DFT results

Formula & Symmetry & Case & Method & Remark & Fermi velocity averaged over the Fermi surface [×10⁵ m/s] \\
\hline
CsCl-type AgLi & Pm3̄m & r2SCAN structure & r²SCAN & - & 11.9 \\
AsNbNi & Pnma & r2SCAN structure, axes b < a < c & r²SCAN & - & 4.32 \\
CuSe₂Tl & I4̄2d & r2SCAN structure & PBEsol & its Fermi surface is small, so slight doping could change this greatly; it has a gap, or nearly one, in some functional, so may be no metal & 2.33 \\
Nb₃Rh & Pm3̄n & r2SCAN structure & r²SCAN & - & 4.49 \\
AlAuCa & Pnma & r2SCAN structure, axes b < a < c & HSE06 & - & 7.76 \\
LuPdSn & P6̄2m & r2SCAN structure & PBEsol & - & 5.30 \\
MoPt2Si3 & Pmc21 & r2SCAN structure, axes a < c < b & r²SCAN & - & 6.61 \\
Sc2Pd & Fd-3m & r2SCAN structure & HSE06 & it has a gap, or nearly one, in some functional, so may be no metal & 1.82 \\